Calculated properties

crystal; symmetry; system; functional; remark; result
RhCo2; P4/nmm; -; PBEsol; -; cell volume per atom 11.6 Å³ per atom
HfNb2MoC4; C2/m; (010) surface, 6.3 Å film; PET-MAD-S 1.6 (machine-learned potential); -; surface energy 3.21 J/m²
WZn6; Fm-3m; Mo_W defect, 1 in 4; r2SCAN; -; N(E) within ~0.4 eV of EF 0.509 states/eV per atom
YMnAl3; Pm-3m; -; PBEsol; -; "ν (Hill average) 0.288; isotropic aggregate VP 6.177 km s⁻¹; polycrystalline transverse sound velocity 3.368 km s⁻¹; ΘD (elastic) 424.6 K"
KGdPdO3; C2/m; neutral Pd interstitial, 36-atom cell; PBEsol; -; "net spin magnetization integrated over the cell 42 μB; max. atomic spin moment ms 6.843 μB"
Mo4SSe5Te2; P1; S_Mo^× defect (site 1 of 4), 24-atom cell; HSE06; doubtful; "calculated maximum gap around the Fermi energy 0.396 eV; calculated energy of the lowest unoccupied state relative to the highest occupied state 0.396 eV"
LaPd6Si4; P-6m2; Bi_Si defect (9-fold site), 1 in 12; r2SCAN; -; "length of lattice vector a 7.146 Å; lattice parameter c 4.056 Å; ⟨dNN⟩ (dopant site, 9-fold coordination) 2.754 Å; per-atom volume change ΔV/V0 3.474 %"
SrAg2AlSe4; I222; (001) surface, 3.9 Å film; r2SCAN; -; N(E) within ~0.2 eV of EF 0.700 states/eV per atom